When LaOs2Si2 (I4/mmm) is calculated with PBEsol (remark: not checked against measurements), the ballistic conductance per unit area across the (001) plane is 0.689 ×10¹⁵ S/m², the ballistic conductance per unit area across the (100) plane is 0.431 ×10¹⁵ S/m², the ballistic conductance per unit area across the (110) plane is 0.438 ×10¹⁵ S/m², the ballistic conductance per unit area across the (101) plane is 0.486 ×10¹⁵ S/m², the ballistic conductance per unit area across the (111) plane is 0.448 ×10¹⁵ S/m² and the orientation-averaged ballistic conductance per unit area is 0.533 ×10¹⁵ S/m². We ran r2SCAN on Os on Ag's site at the coherent twin boundary on (111) in Ag (Fm-3m) (remark: this method missed its lab check) and found that its Δγ per 1% of sites (dilute random solution estimate) is 2.0 mJ/m². When the reaction CH3C(O)CHC(CH2)O* → CH3C(O)CHCCH2* + O* on Si-terminated PtSi(011) (axes b < a < c) is calculated with harmonic transition-state theory on optB88-vdW//rev-vdW-DF2 (remark: the same calculation in rev-vdW-DF2 missed its lab check on barriers), the log10(k_1/s⁻¹), forward step, T = 200 °C is 0.0, the log10(k_1/s⁻¹), forward step, T = 300 °C is 2.5 and the log10(k_1/s⁻¹), forward step, T = 400 °C is 4.2. When atomic O surface species on the Si-terminated (111) face of NiSi2 is calculated with rev-vdW-DF2 (remark: this method missed its lab check), the formation energy relative to H2O(g) and H2(g) is -0.07 eV. When an O atom (neighbours Ga at 1.88 Å (which has 4 O), In at 2.09 Å (5 O), In at 2.18 Å (5 O), In at 2.58 Å (6 O); 2.48 Å from the defect) at an O vacancy (charge +2; the missing O was bonded to 3 In; nearest metals In at 2.3 Å, In at 2.3 Å, In at 2.5 Å, In at 3.1 Å and In at 3.2 Å) in a-In–Ga–Zn–O with cation ratio In:Ga:Zn = 10:1:1 is calculated with r2SCAN (remark: such values missed their lab check; a learned potential made the glass), the C_Q(¹⁷O) is 3.30 MHz and the η (EFG) is 0.53. We ran RPBE//r²SCAN+rVV10 on the reaction Ge2H6(g) → Ge2H5* + H* (dissociative adsorption) at two top atoms that surface each other across a trough (bare Si and bare Si) on otherwise H-passivated Si(110) surface (lateral cell area of 1.25 nm²) (remark: r2SCAN+rVV10 missed its lab check on barriers; a barrierless path may exist) and found that its barrier height referenced to the adsorbed state is 0.02 eV, its E_TS relative to separated reactants is 0.26 eV, its activation energy of the reverse reaction is 2.21 eV and its energetic span δE, max(E_j − E_i) with state j after state i is 0.26 eV. We ran r²SCAN+rVV10 on the reaction In (adatom) + Al (top layer) → In (top layer) + Al (adatom) (incorporation of an adatom) on clean AlN(10-10) (1.23 nm² cell) and found that its Bader charge of the In atom (as an adatom) is 0.26 e. We ran detailed balance with unit sticking on r²SCAN+rVV10//rev-vdW-DF2 on BH2OC(CH3)(CHC(CH3)(O)) adsorbed on Rh(111) (remark: the same calculation in rev-vdW-DF2 missed its lab check on binding energies; some starts fell apart, so it may be short-lived; the slab's lower magnetic state isn't used) and found that its log10 of the rate constant for desorption in s⁻¹ at 200 °C is -8.2, its log10 of the rate constant for desorption in s⁻¹ at 300 °C is -3.4 and its log10 of the rate constant for desorption in s⁻¹ at 400 °C is -0.1.